compound  symmetry  system  method  remark  result
rhombohedral InGaO₃  R-3  +2% biaxial strain in the (0001) plane  PBE  without LO-TO splitting  ω_max(Γ) 585 cm⁻¹
NbTaN2  P-6m2  on the lattice of HfTaN2  SCAN  -  DOS near EF (about ±0.2 eV) 0.182 states/eV per atom; average Fermi velocity 4.927 10⁵ m/s